r2SCAN + SOC + Boltzmann transport with a constant mean free path predicts that I [#71] (r²SCAN geometry, a < b < c setting) (remark: the same calculation in r2SCAN missed its lab check; without dispersion, so weakly bound layers or chains may lie too far apart; the lattice has imaginary phonons at 295 K in one or more functionals; a component's sign depends on the scattering that is assumed; so anisotropic that a polycrystal's value can lie far from the mean; numerically unsure, as it hardly conducts in one direction) has a low-field Hall coefficient R0 for H ∥ a at T = 295 K of 10.4 ×10⁻¹⁰ m³/C, an ordinary Hall coefficient for B ∥ b and ωcτ ≪ 1 at 295 K (RH < 0 for electrons) of 0.126 ×10⁻¹⁰ m³/C, an ordinary Hall resistivity per unit field ρH/B at 295 K for weak B along c (negative for electron-like conduction) of 2.43 ×10⁻¹⁰ m³/C and an orientation-averaged normal Hall coefficient at 295 K (low field, negative for n-type conduction) of 4.32 ×10⁻¹⁰ m³/C.

LAK + Boltzmann transport with a constant mean free path gives BaPd2Sb2 [P4/nmm] (r2SCAN structure) (remark: the same calculation in r2SCAN missed its lab check; so anisotropic that a polycrystal's value can lie far from the mean) a low-field Hall coefficient R0 for H ∥ a at T = 295 K of 2.54 ×10⁻¹⁰ m³/C, an ordinary Hall resistivity per unit field ρH/B at 295 K for weak B along c (negative for electron-like conduction) of -2.00 ×10⁻¹⁰ m³/C and an orientation-averaged normal Hall coefficient at 295 K (low field, negative for n-type conduction) of 1.03 ×10⁻¹⁰ m³/C.